Computed values

crystal; symmetry; system; theory; remark; result
tantalum tungsten nitride TaWN; #129; -; r2SCAN+SOC; -; volume 12 Å³ per atom
NbPtSi; Pnma; Ta substituting for Nb, 1 in 8; DFT (r2SCAN); -; "lattice constant a 6.461 Å; lattice constant b 3.817 Å; lattice constant c 7.386 Å; mean distance from the doped site to its 13 nearest neighbours 2.898 Å; change in volume per atom -0.085 %"
intermetallic Zr3Ti3Ir2; #155; -; DFT (PBEsol); -; volume 17 Å³ per atom
Y3Ga2Ge2; C2/m; -; BEEF-vdW; -; energy of formation -0.7 eV per atom
Ti3HfCN3; #38; Zr_Ti (next to 1 C and 5 N), 8.33% Zr-doped; hybrid DFT (HSE06); -; density of states within about 0.4 eV of the Fermi level 0.279 states/eV per atom
potassium lithium rhodium fluoride KLiRhF6; #149; -; DFT (PBEsol); -; largest spin moment on one atom 0.589 μB
intermetallic Mg12Zn2InGa3; #174; -; DFT (r2SCAN); -; energy of formation -0.1 eV per atom
Pt4S4Se3Te; #156; Ga_Pt (next to 6 Se), 1 out of 12; r2SCAN+rVV10; -; density of states within about 0.4 eV of the Fermi level 0.166 states/eV per atom
LaRuCo2; R3m; (11-20) surface, 8.3 Å film; DFT (PBEsol); -; surface energy 1.9 J/m²
aluminum tin telluride Al2SnTe; #122; neutral v_Sn, 32-atom simulation cell; DFT (r2SCAN); -; "mean outward shift of the defect site's first shell of neighbours -0.601 Å; largest shift of a host atom 0.645 Å"
TiRh3; Pm-3m; Y substituting for Rh, 1 in 24; PET-MAD-S 1.6 (machine-learned potential); -; substitution energy 1.0 eV
lanthanum antimonide La3Sb; #221; (311)-oriented surface, film 8.9 angstroms in thickness; DFT (r2SCAN); -; density of states within about 0.2 eV of the Fermi level 1.211 states/eV per atom
W3CrCN3; #156; -; r2SCAN+rVV10; -; density of states within about 0.4 eV of the Fermi level 0.506 states/eV per atom
Fe11Si5; Pm-3m; Cu substituting for Si (site 2 of 3), 1 in 10; DFT (PBEsol); -; "density of states within about 0.4 eV of the Fermi level 0.872 states/eV per atom; spin polarisation near the Fermi level 30.57 %; net spin moment of the cell 23.57 μB; largest spin moment on one atom 2.490 μB"
Li2AcBS4; #121; -; hybrid DFT (HSE06); -; "lattice constant a 6.333 Å; lattice constant c 7.493 Å; density 4.199 g/cm³; mean distance to the nearest neighbour 2.211 Å; shortest distance between two atoms 1.939 Å"
intermetallic V6RhPt; #200; Co_Rh, 1 out of 4; vdW-DF-cx; doubtful: it includes the strain energy of another functional's geometry; substitution energy 0.5 eV
LiRhS2; P-3m1; -; MACE-MPA-0 (machine-learned potential); -; energy of formation -0.8 eV per atom
lanthanum scandium nickel silicide LaScNi2Si2; #164; (11-20)-oriented surface, film 4.1 angstroms in thickness; EV93; -; work function 3.0 eV
InAl5P2As4; P1; neutral Al-on-As antisite (site 1 of 4), 24-atom cell, from the pure elements; PET-OMat-S+D3(BJ) (machine-learned potential); -; defect formation energy 3.6 eV
sodium strontium lanthanum sulfide NaSr2LaS4; #10; -; MN15; -; "calculated widest gap near the Fermi level 3.858 eV; calculated gap between filled and empty levels 3.858 eV"
hexagonal yttrium(III) oxide; #164; Gd_Y, 1 out of 18; DFT (r2SCAN); -; "net spin moment of the cell 7 μB; largest spin moment on one atom 6.900 μB"
intermetallic Pt2Cu5Zn; #55; -; DFT (r2SCAN); -; "lattice constant a 5.253 Å; lattice constant b 10.50 Å; lattice constant c 3.678 Å"
Zn4SeTe3; Cm; -; DFT (LDA); -; hole mass (harmonic mean over directions) 0.233 m_e
intermetallic ScPd2Cu; #139; (100)-oriented surface, film 10.1 angstroms in thickness; DFT (r2SCAN); -; "mean distance to the nearest neighbour 2.691 Å; distance between the film's outermost nuclei 8.074 Å; shortest distance between two atoms 2.667 Å"
platinum lead bismuth iodide PtPbBi6I12; #148; Br_I (3-fold site), 1 out of 24; rVV10; -; substitution energy -0.2 eV
rubidium potassium strontium iodide RbKSr2I6; #146; Te_I (site 1 of 2), 1 out of 18; PBEsol+SOC; doubtful: the moment doesn't fit the electron count, so bands are partly filled on this k-mesh; "net spin moment of the cell 0.676 μB; largest spin moment on one atom 0.263 μB; largest orbital moment on one atom, in size 0.090 μB"
hafnium zirconium titanium nitride HfZr2TiN4; #12; -; DFT (r2SCAN); -; density of states within about 0.4 eV of the Fermi level 0.370 states/eV per atom
In3Ga5Se4S4; #156; As_Se (site 2 of 4), 1 out of 12; r2SCAN+D4; doubtful; "net spin moment of the cell 0.092 μB; largest spin moment on one atom 0.030 μB"
intermetallic Pd3In; #194; neutral v_Pd, 24-atom simulation cell; DFT (r2SCAN); -; density of states within about 0.4 eV of the Fermi level 0.627 states/eV per atom
Sc4RhPt2Pd; R-3m; -; DFT (r2SCAN); -; density of states within about 0.4 eV of the Fermi level 0.559 states/eV per atom
LaLuO3; P63/mmc; (11-20) surface, 5.7 Å film; DFT (r2SCAN); -; electron affinity 1.4 eV
Mg2Sn2PAs3; #5; Te_P, 1 out of 4; PET-OMat-S (machine-learned potential); -; substitution energy 0.0 eV